Computed values

tetragonal TaGeSi [I4mm], +2% uniaxial strain along [110], other dimensions held; GGA-PBE; mean NN distance 2.733 Å; shortest Si–neighbor distance in the first coordination shell 2.721 Å; maximum first-shell Si–neighbour separation r_max 2.847 Å
trigonal Ge₅Si₃ [P3m1], -3.6% uniaxial strain along [0001], other dimensions held; GGA-PBEsol; mean NN distance 2.369 Å; shortest Ge–neighbor distance in the first coordination shell 2.347 Å; maximum first-shell Ge–neighbour separation r_max 2.421 Å